First-principles data

[GGA-PBE] ScMnSi (space group P-62m), no spin: energy relative to the FM-initialized state = 334.0 meV per Mn atom
[r²SCAN] ordered Ga0.5Al0.5P (space group P-4m2): cell parameter a = 3.867 Å, c lattice constant = 5.463 Å, ρ = 3.226 g/cc, average nearest-neighbor distance = 2.367 Å, shortest P–neighbor distance in the first coordination shell = 2.367 Å, distance from P to its farthest first-shell neighbor = 2.367 Å
[GFN1-xTB (tight binding)] Nb2MoWS8, sheet, +1% biaxial strain in its plane: near-Fermi-level density of states (DOS, window half-width ≈ 0.2 eV) = 0.758 states/eV per atom, strain energy per atom = 2.021 meV per atom, avg. in-plane σ_2D (tension > 0) = 0.946 N/m
[r²SCAN] ordered Sn0.5Si0.25Ge0.25Te2 (space group Pmmm): ρ = 5.742 g/cc, average nearest-neighbor distance = 2.806 Å, cell parameter a = 4.258 Å, length of lattice vector b = 9.516 Å, c lattice constant = 9.700 Å, average distance from the Te site to its first coordination shell = 2.855 Å
[GGA-PBE] LaSi2TaO8 (space group I-4): volume = 10.9 Å^3/atom
[GGA-PBEsol] SmGd (space group P6_3/mmc): magnetic moment per atom = 7.01 μB/atom
[MACE-MPA-0 (machine-learned potential)] HfGe2SiO8 (space group C2/m): E_f = -2.45 eV atom⁻¹
[r2SCAN+rVV10] Nb2CN (space group P4/mmm): near-Fermi-level density of states (DOS, window half-width ≈ 0.2 eV) = 0.431 states/eV per atom, Fermi-surface average of v_F = 7.992 10⁵ m/s